diffusion of the interstitial N along the coincidence interface of Al3Sc(111) with N-terminated WC-type TaN(0001), matched at 1:4 surface cells, rotated by 0°, TaN strained by -1.6% and -1.6% by GGA-PBEsol (remark: the same calculation in r2SCAN missed its lab check; an idealized interface) -> E$_{segr}$ vs the same defect in bulk Al$_{3}$Sc (<0 = bound) -0.08 eV